We ran r²SCAN on Ba5GaSi2 (space group I4/mcm) and found that its elastic stiffness C12 is 16.8 GPa and its elastic stiffness C44 is 8.4 GPa.
When MnCoSi2 (space group P21) is calculated with r2SCAN + SOC, the mL(Mn) with the spin axis along [1 0 0.83] is 0.029 Bohr magnetons, the mL(Co) with the spin axis along [1 0 0.83] is 0.022 Bohr magnetons and the Mn orbital magnetic moment (spin quantization axis along b) is 0.017 Bohr magnetons.
When Nb3Mo2Fe (space group Cmmm) is calculated with r2SCAN + SOC, the anisotropy constant K is 0.14 MJ/m³ and the MAE is 0.087 meV per magnetic atom.
We ran r2SCAN + SOC on Ba2SrGa2As4 (space group C2/m) (remark: The undoped crystal's own electrons and holes change the coefficient by 10 μV/K or more up to 10¹⁸ per cm³ at 300 K, up to 10¹⁹ at 600 K and up to 10²⁰ at 900 K, and the second set's often at heavier doping and lower temperature too. Those values hang on the gap, and on giving electrons and holes the same relaxation time. r2SCAN usually makes a gap too narrow. HSE06 gives these bands a gap of 0.44 eV) and found that its undoped Seebeck coefficient along the third-best conducting direction at room temperature is 104 uV/K and its undoped Seebeck coefficient along the third-best conducting direction at 600 K is 61 uV/K.
When Y4MgIr (space group F-43m) is calculated with r²SCAN, the size of the Ir NMR quadrupolar coupling CQ is 574 MHz and the highest-frequency Ir NQR line is 287 MHz.
When Ti3TaC4 (space group Cmmm) is calculated with r²SCAN, the vibrational entropy at 50 K is 3.2 J/(mol K).
We ran r2SCAN+rVV10 with HSE06 band edges on Pa-3 PtP2(100) on I4mm Pb2ZrTiO6(110) [perovskite (100)] (remark: this method missed its lab check) and found that its conduction-band offset (PtP2 minus Pb2ZrTiO6) is 0.58 eV.
We ran r²SCAN on K6CuF12 (space group R-3) and found that its magnetic moment per atom is 0.26 μ_B/atom.